DFT results

aminated monoclinic HfO2(001), with 3.8 bridging NH2 and 3.8 bridging OH per nm², band of the antisymmetric Hf-O stretch of OH bonded to two Hf (mixed with the antisymmetric Hf-N stretch of NH bonded to three Hf; one mode per cell) at the reacting site after the step N-H* + HfCl4 → N-HfCl3* + HCl, 1.1 nm² cell by PBEsol (remark: not checked against measurements; the product may have lower forms; less sure, as it couples to atoms that were held; rough, from few k-points) => in-plane infrared intensity Ix + Iy per cell 8.0 km/mol
amorphous InGaO_x (In/Ga = 1/5), O atom (bonded to 1 In and 3 Ga; to 3 Ga without the defect; 2.74 Å from the defect) at interstitial H (charge -1; as H on metal; nearest metals Ga at 1.5 Å, Ga at 2.7 Å, Ga at 2.8 Å, Ga at 2.9 Å and Ga at 3.1 Å) by LAK on r²SCAN geometries (remark: such values missed their lab check; a learned potential made the glass; usually not the lowest form at this charge) => C_Q(¹⁷O) 2.84 MHz
lone Fe ad-atom on Au(100) by r²SCAN+rVV10 => d_min(adatom–Au) at the saddle point of the lowest-energy hopping path 2.46 Å, adatom z coordinate at the saddle point of the easiest hop, with the clean surface's topmost atom at z = 0 1.83 Å, Bader charge at the saddle point of the lowest-barrier hop 0.63 e, magnitude of the adatom's Hirshfeld spin moment at the transition state of the lowest-barrier hop 3.58 Bohr magnetons
aqueous [Co(C5H7O2)(OH)(H2O)3]⁺, octahedral, singlet, ligand bound by 2 carbonyl O; ligand, in any protonation state: acetylacetonate by B3LYP-D4/C-PCM with no outer waters => shortest bond length from Co to the ligand's carbonyl O 1.858 Å, longest bond length from Co to the ligand's carbonyl O 1.863 Å, Co–O(hydroxo) bond length 1.844 Å, shortest Co–OH2 bond length 1.974 Å, largest Co–Ow bond distance 2.005 Å
interstitial C near the interface of amorphous HfO2 on amorphous InGaZn4O7, 4.3 Å into the amorphous HfO2 from interface 1, bonded to 3 O at charge +4, bonded to 1 Hf + 2 O at charge +2 by HSE06 (remark: one site in one model; one charge is only metastable; includes a wider rearrangement of the stack; not converged with the cell's size; this method missed its lab check) => +4/+3 trap level above the valence band edge of amorphous InGaZn4O7 4.12 eV, energy from the +4/+3 transition level up to the amorphous InGaZn4O7 CBM -1.65 eV, +4/+3 trap level above the valence band edge of amorphous HfO2 3.95 eV, energy from the +4/+3 transition level up to the amorphous HfO2 CBM 1.61 eV, +4/+2 trap level above the valence band edge of amorphous InGaZn4O7 3.26 eV, energy from the +4/+2 transition level up to the amorphous InGaZn4O7 CBM -0.78 eV
reaction 26 HfSi(s) + Hf(N(CH3)2)3Cp(g) → 13 HfSi2(s) + 11 HfC(s) + 3 HfN(s) + 23/2 H2(g) by RPBE//rev-vdW-DF2 (remark: this method missed its lab check, putting depositions too far uphill) => ΔE_rxn (electronic) -3.20 eV, Gibbs free energy of reaction at 200 °C and 1 bar partial pressure of each gas -11.70 eV, Gibbs free energy of reaction at 300 °C and 1 bar partial pressure of each gas -12.86 eV, Gibbs free energy of reaction at 400 °C and 1 bar partial pressure of each gas -14.07 eV
α-cristobalite SiO2(101) with 4.9 single silanols per nm², band of the Mo-O stretch of O bonded to Mo (the lower in wavenumber of 2 such; one mode per cell) at the reacting site after the step O-SiMe3* + MoO2Cl2 → O-MoO2Cl* + SiMe3Cl (earlier: SiMe3(NMe2) binds at O-H and loses NMe2 as HNMe2), 1.6 nm² cell by PBEsol (remark: not checked against measurements; the product may have lower forms) => integrated IR absorption intensity per cell, polarised along the surface normal 30 km/mol
the gas-phase protolysis NiCp(NO) + HI → NiI(NO) + CpH by ωB97X-D3(BJ) (remark: spin-contaminated) => reaction entropy ΔSr (298 K, 1 bar) 35.2 J/(mol K), change in zero-point energy on reaction 9.4 kJ mol⁻¹
outward hopping of F atoms at the NiSi(111) surface with Ni/Si termination, axes b < a < c, weakest-bound atom of a 5.2 F atoms/nm² adlayer (4 per cell), rest left on the surface, from its most stable site within 2.15 Å below the surface to its most stable surface site by r²SCAN+rVV10 + harmonic transition-state theory on rescaled rev-vdW-DF2 geometries and vibrations (remark: not checked against measurements; metastable, as a structure with another adatom moved lies lower; a whole plane shifted sideways, so it may depend on the slab's size; the saddle leads to a state with another adatom moved) => log₁₀[k(200 °C)/s⁻¹] 9.1, log₁₀[k(300 °C)/s⁻¹] 9.7, log₁₀[k(400 °C)/s⁻¹] 10.2
amorphous In-Zn oxide (In:Zn = 2:1), In atom (bonded to 5 O; to 4 O without the defect; 2.59 Å from the defect) at an O vacancy holding two H (charge +2; as one H on metal and a hydroxyl; the missing O was bonded to 2 In and 2 Zn; nearest metals Zn at 2.2 Å, In at 2.2 Å, Zn at 2.3 Å, In at 2.6 Å and In at 2.9 Å) by HSE06 on r²SCAN geometries (remark: such values missed their lab check, which had only other elements; a learned potential made the glass; includes a lasting rearrangement of the glass) => QCC C_Q for In-115 -301 MHz
V_O filled by one H in amorphous In-Sb-O, In:Sb = 5:1, sample size 6 (sites that can act as electron traps), Fermi level at EC by HISS (remark: a learned potential made the glass; not checked against measurements) => fraction of sites with stable charge state +1 100 %
NbN (space group #187), rhodium diffusing by the vacancy mechanism, on the N sublattice, in a pair with one N vacancy by optB86b-vdW on r²SCAN geometries (remark: not checked against measurements; an upper bound; activation energies built on it missed their lab check) => Em in the (001) plane 3.20 eV, upper limit on the migration energy for diffusion in all three dimensions 4.20 eV, E_saddle,max (solute hops) − E_min (solute–vacancy pair) 0.69 eV
amorphous GaZnO_x (Ga/Zn = 5/1), O atom (bonded to 3 Ga; 3.69 Å from the defect) at interstitial H (charge -1; as H on metal; nearest metals Zn at 1.6 Å, Ga at 1.8 Å, Ga at 2.7 Å, Ga at 2.8 Å and Ga at 2.8 Å) by LAK on r²SCAN geometries (remark: such values missed their lab check; a learned potential made the glass; usually not the lowest form at this charge) => C_Q(¹⁷O) 5.45 MHz
amorphous phase of In-Ga-Zn-O with 1:1:2 cation stoichiometry, O atom (bonded to 2 Ga and 1 Zn; 3.52 Å from the defect) at an O vacancy (charge +2; the missing O was bonded to 2 Ga and 1 Zn; nearest metals Zn at 2.6 Å, Ga at 2.9 Å, Ga at 3.0 Å, Zn at 3.1 Å and Zn at 3.2 Å) by HSE06 on r²SCAN geometries (remark: such values missed their lab check; a learned potential made the glass; includes a lasting rearrangement of the glass) => C_Q(¹⁷O) 4.91 MHz
initially bare Cu2O(111), after adsorbing 14.5 HCl per nm², 1.24 nm² cell by r²SCAN+rVV10 (remark: a rebuilt layer, which a real surface needn't reach) => mean Bader charge of added H bonded to 1 O 0.64 e, ⟨d(H–O)⟩ for added H bonded to 1 O 0.993 Å
amorphous In-Ga oxide (In:Ga = 1:1), O atom (bonded to 2 In and 1 Ga; 2.69 Å from the defect) at interstitial H (charge -1; as H on metal; nearest metals In at 1.8 Å, In at 2.2 Å, In at 2.5 Å, Ga at 3.0 Å and Ga at 3.2 Å) by HSE06 on r²SCAN geometries (remark: such values missed their lab check; a learned potential made the glass; usually not the lowest form at this charge) => C_Q(¹⁷O) -3.38 MHz